crystal; symmetry; case; theory; remark; result
Mn2ZnAl (110) surface; #123; 5.8 Å film; revPBE; doubtful: it includes the strain energy of another functional's geometry; surface energy σ 1.81 J m⁻²
TaW2Si6; Fmmm; neutral Si-on-W antisite, 27-atom cell, from the pure elements; LAK; doubtful: it includes the strain energy of another functional's geometry; E_f 4.40 eV